PET-MAD-S 1.6 (machine-learned potential) run on monoclinic Ca2Pd6Sb (C2/m), (100) surface, 9.5-Å-thick slab finished: surface energy = 1.19 J/m²
PET-OMat-S (machine-learned potential) run on orthorhombic Rb2GeClBr3 (Immm), (100) surface, 7.8-Å-thick slab finished: surface energy = 0.13 J/m²
MS-PBEl run on triclinic Ni8SnAs2 (P-1), (100) surface, 4.1-Å-thick slab (remark: doubtful: it includes the strain energy of another functional's geometry) finished: surface energy = 1.47 J/m²
PBEsol run on rhombohedral Pt2Sn5 (R-3m), (10-11) surface, 11.7-Å-thick slab finished: surface energy = 0.62 J/m²
LDA run on monoclinic MgY2Te4 (C2/m), (010) surface, 6.4-Å-thick slab (remark: doubtful: it includes the strain energy of another functional's geometry) finished: surface energy = 0.70 J/m²
HSE06 run on orthorhombic Y3Ni2Si2 (Immm), (100) surface, 10.0-Å-thick slab (remark: doubtful: it includes the strain energy of another functional's geometry) finished: surface energy = 1.55 J/m²
r2SCAN run on FeCo5 (Cmmm), (010) surface, 5.3 Å film finished: surface energy = 2.59 J/m²
r²SCAN+rVV10 run on orthorhombic ordered Cd0.5Zn0.5O (Pna2_1), (100) surface, 5.9-Å-thick slab finished: surface energy = 1.07 J/m²
LDA run on rhombohedral Ti2V2CN3 (R-3m), (11-20) surface, 4.4-Å-thick slab (remark: doubtful: it includes the strain energy of another functional's geometry) finished: surface energy = 3.26 J/m²
optB88-vdW run on tetragonal AgInSn2 (P4/mmm), (110) surface, 7.0-Å-thick slab (remark: doubtful: it includes the strain energy of another functional's geometry) finished: surface energy = 0.40 J/m²
LDA run on monoclinic ordered InCl0.6I0.4 (C2/m), (010) surface, 7.2-Å-thick slab (remark: doubtful: it includes the strain energy of another functional's geometry) finished: surface energy = 0.25 J/m²
r2SCAN run on SrMgZn2Ge2 (P-3m1), (11-20) surface, 6.4 Å film finished: surface energy = 0.83 J/m²